DFT results

When orthorhombic Na2AuAs (space group Cmcm) is calculated with Boltzmann equation in r2SCAN, the relative coherence contribution to the lattice thermal conductivity at 300 K (BTE, r2SCAN) is 12.05 %, the highest-to-lowest directional ratio of lattice thermal conductivity κ_l at 300 K obtained by solving the BTE with r2SCAN force constants is 1.35, the smallest principal value of the lattice thermal conductivity tensor at 300 K from the Boltzmann transport equation with r²SCAN is 1.09 W/m-K, the mean phonon Γ/ω at 300 K (r2SCAN BTE) is 5.12 % and the BTE-calculated mean phonon thermal conductivity κ_ph at 300 K using the r²SCAN functional is 1.23 W/m-K.

When monoclinic La2IrO6 (space group P2_1/c) is calculated with hybrid DFT (HSE06), the theoretical E_g (direct) is 2.02 eV.

When orthorhombic ZnGeAsP (space group I2_12_12_1) is calculated with r2SCAN+rVV10, the κ_lat along the a axis at 300 K from the phonon Boltzmann equation in r2SCAN is 22.84 W/m-K, the r2SCAN lattice thermal conductivity κ_L in the b direction at 300 K from the phonon Boltzmann equation is 24.43 W/m-K, the c-axis κ_lat at 300 K from first-principles Boltzmann transport (r²SCAN) is 22.35 W/m-K, the phonon MFP at 50% of cumulative κ_L at 300 K from the Boltzmann transport equation with r2SCAN is 294.0 nm, the r2SCAN-BTE orientationally averaged lattice thermal conductivity at 300 K in the isotopically pure limit is 24.22 W/m-K and the four-phonon scattering rate of heat-carrying phonons normalized to their total rate at 300 K (Boltzmann equation, r2SCAN functional) is 8.0 %.

When cubic CuBC4N4 (space group P-43m) is calculated with r2SCAN+rVV10 (remark: without LO-TO splitting), the highest phonon wavenumber at q = 0 (without LO–TO splitting) is 2318 cm⁻¹.

Experimentally, KMnCl3 (tetragonal perovskite) has a density of 2.67 g/cm³ (flotation in toluene). When orthorhombic KMnCl3 (space group Pnma) is calculated with r2SCAN+rVV10, the ρ_calc is 2.81 g cm⁻³, the decomposition energy ΔE_d (compound minus competing phases) is -22 meV per atom and the E_coh is 3.61 eV per atom.

We ran r2SCAN+rVV10 on the (111) facet of cubic La3GaO (space group Pm-3m) (remark: perhaps lowered by a distortion) and found that its γ_surf is 1.14 J m-2.

When ZnAl2 (space group P-3m1) is calculated with r2SCAN+D4, the enthalpy of formation is 0.03 eV per atom.

When rhombohedral ordered Ga0.25Al1.75O3 (space group R-3) is calculated with DFT (r2SCAN), the magnetic moment per atom is 0.00 Bohr magnetons per atom.

When Cu2ZnGeTe2S2 (space group Fmm2) is calculated with hybrid DFT (HSE06), the theoretical E_g (direct) is 0.46 eV and the theoretical band gap including spin-orbit coupling is 0.41 eV.

We ran an independent-particle absorption spectrum (r2SCAN+rVV10, shifted to HSE06's gap) on CuGePS (space group Pca21) and found that its theoretical absorption onset relative to the band gap is 0.55 eV, its optical anisotropy Δn (589 nm) is 0.283 and its optical constant n at 589 nm is 4.03.

When hexagonal ScZr3 (space group P6_3/mmc) is calculated with DFT (r2SCAN), the incompressibility is 85 GPa.

We ran DFT (r2SCAN) on orthorhombic La2PtCu3 (space group Imm2) and found that its incompressibility is 84 GPa.

We ran DFT (r2SCAN) on hexagonal Y6MnTe2 (space group P-62m) and found that its enthalpy of formation is -0.71 eV per atom.

We ran Boltzmann equation in the hybrid HSE06 on perovskite RbUO3 (temperature: 300) and found that its mean frequency-normalised phonon linewidth at 300 K from HSE06 Boltzmann transport is 4.36 % and its off-diagonal fraction κ_OD/κ_L at 300 K from phonon Boltzmann transport at the HSE06 level is 6.96 %.

When K2NiF4-type Ba2PbO4 (gap: HSE06, wavelength: 589, thickness: 500) is calculated with r2SCAN with independent particles and HSE06's gap, at long wavelengths, the zero-frequency IPA refractive index n(0) is 2.095 and the IPA birefringence Δn(0) in the static limit is 0.083.

We ran DFT (r2SCAN) on the (11-24) surface of HfCrB4 (space group P6/mmm) and found that its E_vac − E_F is 4.36 eV.